DFT results

DFT (LDA) predicts that tetragonal TiMo5Ge2 (P-4m2) has an energy of formation of -0.4 eV/atom.

DFT (r2SCAN) predicts that VB2 (R-3m) has an energy of formation of -0.4 eV/atom. Experimentally, VB2 (hexagonal, P6/mmm) has a formation enthalpy of -203.9 kJ/mol.

DFT (LDA) gives orthorhombic BaAg2SiSe4 (I222) an energy of formation of -0.8 eV/atom.

DFT (PBEsol) gives tetragonal Rb2N3I (P4/mbm) an energy of formation of -0.7 eV/atom.

PET-MAD-S 1.6 (machine-learned potential) predicts that hexagonal Ti4GaPb (P-6m2) has an energy of formation of -0.3 eV/atom.

DFT (r2SCAN) predicts that orthorhombic LaPd4Pt (Cmmm) has an energy of formation of -0.7 eV/atom.

hybrid DFT (HSE06) predicts that orthorhombic Sn3Ge3Si2 (Pmm2) (remark: doubtful: it includes the strain energy of another functional's geometry) has an energy of formation of 0.1 eV/atom.

DFT (LDA) gives monoclinic ZnY2F8 (C2/m) an energy of formation of -4.0 eV/atom.

r²SCAN+D4 predicts that tetragonal Cu4In (I4/m) has an energy of formation of 0.0 eV/atom.

DFT (PBEsol) gives tetragonal SnMg3O4 (P-4m2) an energy of formation of -2.1 eV/atom.

SG4 predicts that hexagonal La2Cu2GeZn (P-6m2) has an energy of formation of -0.4 eV/atom.

rVV10 predicts that BiSbAlS4I (Cm) has an energy of formation of -0.7 eV/atom.

BEEF-vdW gives tetragonal MgCd4S5 (I-4m2) an energy of formation of -0.9 eV/atom.

WC gives TaPd2In (P4/mmm) an energy of formation of -0.4 eV/atom.

r²SCAN+SOC gives Ba2MgIn3 (Cm) an energy of formation of -0.5 eV/atom.

DFT (LDA) predicts that cubic BaSrSi (F-43m) has an energy of formation of -0.3 eV/atom.

MACE-MPA-0 (machine-learned potential) gives rhombohedral BaLa2Ru (R3m) an energy of formation of -0.2 eV/atom.

DFT (PBEsol) predicts that cubic LaSc3S4 (Pm-3m) has an energy of formation of -1.9 eV/atom.

DFT (PBEsol) gives trigonal NiCu3In2 (P-3m1) an energy of formation of 0.0 eV/atom.

DFT (PBEsol) gives orthorhombic TiNbRu3Ga (Amm2) an energy of formation of -0.5 eV/atom.

PET-MAD-S 1.6 (machine-learned potential) gives trigonal InAl2PBi2 (P3m1) an energy of formation of -0.1 eV/atom.

DFT (PBEsol) gives tetragonal Ti3HfCN3 (P4/mmm) an energy of formation of -1.7 eV/atom.

DFT (PBEsol) gives tetragonal ScIn2Al (I-4m2) an energy of formation of -0.3 eV/atom.

r²SCAN+rVV10 predicts that trigonal SnMoS2Se2 (P3m1) has an energy of formation of -0.5 eV/atom.

PET-MAD-S 1.6 (machine-learned potential) gives monoclinic Li2LaInTe4 (P2/m) an energy of formation of -1.1 eV/atom.

rSCAN predicts that Sc3ZnGa3Ge2 (P-62m) (remark: doubtful: it includes the strain energy of another functional's geometry) has an energy of formation of -0.6 eV/atom.

DFT (r2SCAN) predicts that Sc4SbTe4 (C2/m) has an energy of formation of -1.4 eV/atom.

PET-OMAD-S+D3(BJ) (machine-learned potential) gives rhombohedral In5NP4 (R3m) an energy of formation of 0.0 eV/atom.

r²SCAN+SOC gives orthorhombic Ta2Ru3Al (Cmmm) an energy of formation of -0.6 eV/atom.

rVV10 predicts that SnPb3Se2Te2 (R3m) has an energy of formation of -0.5 eV/atom.

DFT (PBEsol) gives rhombohedral BaPd2Sn (R-3m) an energy of formation of -0.7 eV/atom.

DFT (PBEsol) gives tetragonal lead scandium niobate (P4/mmm) an energy of formation of -2.3 eV/atom.